With HSE06 ΔSCF on r²SCAN+rVV10 geometries, we obtain for a Mg atom (bonded to 6 C, and to 2 O of the surface) of intact adsorbed MgCp2 on amorphous SiO2 surface with OH at an areal density of 4.1 nm⁻² (0.69 nm⁻² coverage) (remark: not checked against measurements; one small patch, and a learned potential made the glass; the surface is metastable, as it has a lower form; partly dissociated, with a bond stretched by over 18%) a core-level Mg 2p3/2 binding-energy shift (relative to Mg bonded to 10 C in gaseous MgCp2) of -0.76 eV.

With r²SCAN ΔSCF on r²SCAN+rVV10 geometries, we obtain for a surface Mg atom (bonded to 5 O, and to F of the adsorbate; 0.2 Å above the adsorbate-free surface's top heavy atom) beside reacted HF (split into F (on Mg) and H (on O)) on pristine MgO(100) (0.71 nm⁻² coverage) (remark: its lab check passed, but had no case like this; other products may be lower) a ΔE_B(Mg 2p3/2) relative to the substrate line of 0.61 eV, a Mg 2p3/2 core-level shift excluding final-state screening, relative to the same line of the substrate of 0.23 eV and a Mg 2p3/2 core-level shift from the substrate line (final-state part only) of 0.38 eV.

With r²SCAN ΔSCF on r²SCAN+rVV10 geometries, we obtain for a Mg atom (bonded to 4 C, and to 4 Cu of the surface) of intact adsorbed MgCp2 on uncovered (111) face of copper (1.14 nm⁻² coverage) (remark: not checked against measurements; partly dissociated, with a bond stretched by over 18%; at best metastable, as a reacted form is lower) a core-level Mg 2p3/2 binding-energy shift (relative to Mg bonded to 10 C in gaseous MgCp2, after adding the adsorbate-free surface's work function) of -1.79 eV, an initial-state part of the Mg 2p3/2 shift (relative to Mg bonded to 10 C in gaseous MgCp2, after adding the adsorbate-free surface's work function) of 1.01 eV and a final-state (screening) part of the Mg 2p3/2 shift (relative to Mg bonded to 10 C in gaseous MgCp2, after adding the adsorbate-free surface's work function) of -2.80 eV.

Calculations on a Mg atom (bonded to 3 C, and to 3 O of the surface) of intact adsorbed MgCp2 on bare α-Al2O3 (0001) substrate (0.73 nm⁻² coverage) with HSE06 ΔSCF on r²SCAN+rVV10 geometries (remark: not checked against measurements; partly dissociated, with a bond stretched by over 18%) yield a core-level Mg 2p3/2 binding-energy shift (relative to Mg bonded to 10 C in gaseous MgCp2) of -1.14 eV.

With RPBE ΔSCF on r²SCAN+rVV10 geometries, we obtain for a Mg atom (bonded to 2 C, and to 4 Mo of the surface) of intact adsorbed MgCp2 on uncovered (110) face of molybdenum (0.89 nm⁻² coverage) (remark: not checked against measurements; partly dissociated, with a bond stretched by over 18%) a core-level Mg 2p3/2 binding-energy shift (relative to Mg bonded to 10 C in gaseous MgCp2, after adding the adsorbate-free surface's work function) of -2.32 eV.

With HSE06 ΔSCF on r²SCAN+rVV10 geometries, we obtain for a Mg atom (bonded to 7 C, and to N of the surface) of intact adsorbed MgCp2 on β-Si3N4 (0001) facet functionalized with NH2 at 6.0/nm² and NH at 6.0/nm² (0.67 nm⁻² coverage) (remark: not checked against measurements; partly dissociated, with a bond stretched by over 18%) a core-level Mg 2p3/2 binding-energy shift (relative to Mg bonded to 10 C in gaseous MgCp2) of -1.91 eV.

Calculations on a Mg atom (in C5H5Mg; bonded to 5 C, and to 3 Co of the surface) of reacted MgCp2 (split into C5H5Mg (on Co) and C5H5 (on Co)) on uncovered (0001) face of cobalt (1.19 nm⁻² coverage) with RPBE ΔSCF on r²SCAN+rVV10 geometries (remark: not checked against measurements; other products may be lower) yield a core-level Mg 2p3/2 binding-energy shift (relative to Mg bonded to 10 C in gaseous MgCp2, after adding the adsorbate-free surface's work function) of -1.88 eV.

Calculations on a Mg atom (in C5H5Mg; bonded to 3 C, and to 3 O of the surface) of reacted MgCp2 (split into C5H5Mg (on O and Zn) and C5H5 (on In)) on clean amorphous InGaZnO4 surface (0.86 nm⁻² coverage) with PBEsol ΔSCF on r²SCAN+rVV10 geometries (remark: not checked against measurements; one small patch, and a learned potential made the glass; other products may be lower) yield a core-level Mg 2p3/2 binding-energy shift (relative to Mg bonded to 10 C in gaseous MgCp2) of -0.69 eV.

Calculations on a Mg atom (in C5H5Mg; bonded to 5 C, and to Si of the surface) of the adsorbed product of the step Si-H* + MgCp2 → Si-Mg(C5H5)* + CpH on Si(100)-(2×1), with one H on each dimer atom (coverage 0.85 per nm²) with HSE06 ΔSCF on r²SCAN+rVV10 geometries (remark: not checked against measurements; the product may have lower forms) yield a core-level Mg 2p3/2 binding-energy shift (relative to Mg bonded to 10 C in gaseous MgCp2) of -1.25 eV.

With RPBE ΔSCF on r²SCAN+rVV10 geometries, we obtain for a Mg atom (bonded to 6 C, and to 3 Rh of the surface) of intact adsorbed MgCp2 on bare Rh(111) (coverage 1.01 per nm²) (remark: not checked against measurements; partly dissociated, with a bond stretched by over 18%; at best metastable, as a reacted form is lower) a core-level Mg 2p3/2 binding-energy shift (relative to Mg bonded to 10 C in gaseous MgCp2, after adding the adsorbate-free surface's work function) of -1.64 eV.